| compound | symmetry | method | remark | result |
|---|---|---|---|---|
| SrRuO₃ (SRO) | P6₃mc | r2SCAN | elastically unstable | elastic stiffness C11 119 GPa; elastic stiffness C12 42.0 GPa; elastic stiffness C13 15.8 GPa; elastic stiffness C33 277 GPa; elastic stiffness C44 -2.0 GPa |
| BiTeO₃I | P2₁/c | r2SCAN+rVV10 | - | elastic stiffness C11 37.7 GPa; elastic stiffness C12 10.9 GPa; elastic stiffness C13 20.7 GPa; elastic stiffness C22 81.4 GPa; elastic stiffness C23 15.1 GPa; elastic stiffness C33 59.8 GPa |
| CrAg₂F₈ | P1̄ | r2SCAN | - | elastic stiffness C44 10.6 GPa; elastic stiffness C55 12.6 GPa; elastic stiffness C66 5.6 GPa; elastic stiffness C14 -3.4 GPa; elastic stiffness C15 1.1 GPa; elastic stiffness C16 -0.3 GPa |
| Zn₂Ta₃N | P4₁32 | r2SCAN | - | elastic stiffness C11 389 GPa; elastic stiffness C12 142 GPa; elastic stiffness C44 140 GPa |
| CoK₂Se₂ | Ibam | r2SCAN+rVV10 | - | elastic stiffness C44 5.4 GPa; elastic stiffness C55 13.4 GPa; elastic stiffness C66 8.9 GPa |
| La₅CaTe₆ | C2/m | r2SCAN+rVV10 | - | elastic stiffness C46 25.1 GPa |
| C₁₂H₁₀CoKN₁₀ | C2/c | r2SCAN+rVV10 | - | elastic stiffness C46 0.2 GPa |
| beta-Dy₂B₄O₉ | - | r2SCAN | - | elastic stiffness C45 -10.8 GPa; elastic stiffness C46 -3.1 GPa; elastic stiffness C56 -31.1 GPa |
| AlCuBa | P2₁3 | r2SCAN | - | elastic stiffness C11 65.8 GPa; elastic stiffness C12 30.7 GPa; elastic stiffness C44 20.8 GPa |
| IrInBiO₆ | P3̄1c | r2SCAN | - | elastic stiffness C11 238 GPa; elastic stiffness C12 121 GPa; elastic stiffness C13 87.0 GPa; elastic stiffness C33 118 GPa; elastic stiffness C44 68.3 GPa; elastic stiffness C15 13.8 GPa |
| BaTi3(BO3)4 | C2 | r2SCAN+U | - | elastic stiffness C11 204 GPa; elastic stiffness C12 151 GPa; elastic stiffness C13 112 GPa; elastic stiffness C22 307 GPa; elastic stiffness C23 92.5 GPa; elastic stiffness C33 246 GPa |
| WO₅P | C2/c | r2SCAN+U | - | elastic stiffness C46 -6.9 GPa |
| Ni (nickel) | R3̄m | r2SCAN | - | elastic stiffness C11 371 GPa; elastic stiffness C12 155 GPa; elastic stiffness C13 118 GPa; elastic stiffness C33 395 GPa; elastic stiffness C44 82.8 GPa; elastic stiffness C14 9.5 GPa |
| NiPd2O2(SeO4) | C2/c | r2SCAN+U | - | elastic stiffness C11 294 GPa; elastic stiffness C12 74.3 GPa; elastic stiffness C13 74.0 GPa; elastic stiffness C22 239 GPa; elastic stiffness C23 102 GPa; elastic stiffness C33 255 GPa |
| In₂ScLa₂ | C2/m | r2SCAN | - | elastic stiffness C44 36.5 GPa; elastic stiffness C55 22.7 GPa; elastic stiffness C66 35.6 GPa; elastic stiffness C15 -4.1 GPa; elastic stiffness C25 2.1 GPa; elastic stiffness C35 0.3 GPa |
| Mo₈NbTa₂ | C2/m | r2SCAN | - | elastic stiffness C46 0.3 GPa |